cubic BaZrO3, barium 3d core state, reference: barium, in space group 229 by r²SCAN → core-electron binding energy (CEBE) measured from the VB top 778.13 eV, BE shift -2.37 eV, initial-state BE shift -4.19 eV, final-state contribution to the core-level shift 1.83 eV
Nb2P4O15 in P21, niobium 3d5/2 core state by HSE → core-electron binding energy (CEBE) measured from the VB top 203.11 eV
Cu2HgSiS4 in Pmn21, Si 2p core level, reference: silicon, in space group 227 by r²SCAN → core-electron binding energy (CEBE) measured from the VB top 101.01 eV, BE shift 2.22 eV, initial-state BE shift 1.92 eV, final-state contribution to the core-level shift 0.30 eV
wurtzite-stannite Cu2CdGeS4, cadmium 3d5/2 core state by HSE → core-electron binding energy (CEBE) measured from the VB top 402.45 eV
ziesite (Cu2V2O7), vanadium 2p core state, reference: vanadium, in space group 229 by r²SCAN → core-electron binding energy (CEBE) measured from the VB top 514.52 eV, BE shift 2.42 eV, initial-state BE shift 0.93 eV, final-state contribution to the core-level shift 1.49 eV
ordered Ga0.125Al0.875N in Cm, aluminum 2p3/2 core state by HSE → core-electron binding energy (CEBE) measured from the VB top 70.88 eV
zinc-blende GaAs, gallium 2p core state, reference: gallium, in space group 64 by r²SCAN → core-electron binding energy (CEBE) measured from the VB top 1116.65 eV, BE shift 0.25 eV, initial-state BE shift -0.32 eV, final-state contribution to the core-level shift 0.56 eV
cubic ZrO2 in Fm-3m, O 1s core level, reference: IrO2, in space group 136 by r²SCAN → core-electron binding energy (CEBE) measured from the VB top 528.01 eV, BE shift -1.99 eV, initial-state BE shift -3.42 eV, final-state contribution to the core-level shift 1.42 eV
orthorhombic GdTiO3, oxygen 1s core state by r2SCAN+U → core-electron binding energy (CEBE) measured from the VB top 530.38 eV
chalcopyrite CuGaS2 in I-42d, sulfur 2p3/2 core state by HSE → core-electron binding energy (CEBE) measured from the VB top 161.48 eV
alpha-Si3N4 in P31c, nitrogen 1s core state by HSE → core-electron binding energy (CEBE) measured from the VB top 395.15 eV
rocksaline MgMoN2, magnesium 2p3/2 core state by HSE → core-electron binding energy (CEBE) measured from the VB top 49.68 eV